Computed values

Ti8N7 (space group Fmmm)
functional: r²SCAN
shear modulus: 172 GPa
Young's modulus: 424 GPa

In<sub>2</sub>LiGeAs (space group R3m)
functional: r2SCAN+rVV10
shear modulus: 33 GPa
Young's modulus: 82 GPa